Simulation summary

## SnGeSeTe (Pmm2), -0.75% biaxial strain in the (001) plane
DFT-PBEsol results
strain energy per atom: 1.122 meV per atom
mean in-plane stress σ<sub>∥</sub> (positive = tensile): -0.808 GPa

## LaSb<sub>2</sub> (Cmcm), biaxial ε<sub>∥</sub> = +1%, (001) plane
DFT-PBEsol results
cell length a: 4.516 Å
lattice constant b: 17.38 Å
cell length c: 4.382 Å
calculated density: 7.383 g/cm³
average nearest-neighbour interatomic distance: 3.160 Å
shortest La–neighbor distance in the first coordination shell: 3.228 Å

## Ga<sub>8</sub>Te<sub>3</sub>Se<sub>3</sub>S<sub>2</sub> (P3m1)
MACE-MPA-0+D3(BJ) (machine-learned potential) results
ΔH<sub>f</sub>: -0.49 eV/atom

## Nb<sub>5</sub>HfN<sub>6</sub> (C2/m), -3.6% [100] uniaxial strain, lateral dimensions fixed
DFT (LDA) results
density of electronic states g(E) within roughly 0.4 eV on either side of the Fermi level: 0.335 states/eV per atom
strain energy per atom: 25.33 meV per atom
uniaxial stress σ (positive in tension): -21.53 GPa

## Sn<sub>2</sub>TiS<sub>3</sub>Se<sub>3</sub> (P3m1), biaxial ε<sub>∥</sub> = +2.4%, (0001) plane
PBE+D3(BJ) results
remark: doubtful: the gap is so narrow that the bands may be inverted
hole eff. mass (directional harmonic avg.): 0.581 m_e

## TaSi<sub>4</sub>C<sub>5</sub> (P3m1)
DFT-PBE results
calculated density: 5.165 g/cm³
average nearest-neighbour interatomic distance: 1.925 Å
cell length a: 3.157 Å
cell length c: 13.16 Å
mean distance between the tantalum site and the 4 closest atoms: 2.073 Å

## MoSe2, sheet, +1% biaxial strain in its plane
DFT-PBEsol results
frequency of the lowest Γ-point optical mode (negative values denote imaginary frequencies): 166.7 cm⁻¹

## NbVAg<sub>2</sub>O<sub>6</sub> (Fm-3m)
DFT-PBEsol results
second-order elastic constant C<sub>44</sub>: 60.92 GPa
isotropic Poisson ratio (VRH): 0.344
longitudinal wave velocity of the polycrystalline aggregate: 6.837 km s⁻¹
transverse sound velocity v<sub>t</sub> of the polycrystalline aggregate: 3.336 km s⁻¹
θ<sub>D</sub> from elastic constants: 496.5 K

## SnSSe, 2D sheet
HSEsol results
remark: doubtful
ionization potential: 6.49 eV

## AlZn<sub>2</sub>Si (Fm-3m), at p = 12 GPa
DFT-r2SCAN results
calculated VBM–CBM gap: 0.00 eV

## W<sub>2</sub>NbSi<sub>6</sub> (C2/m)
DFT-PBE results
ΔH<sub>f</sub>: -0.39 eV/atom

## CaNaBr<sub>3</sub> (Pm-3m)
DFT-PBEsol results
V/N: 34.7 Å³ per atom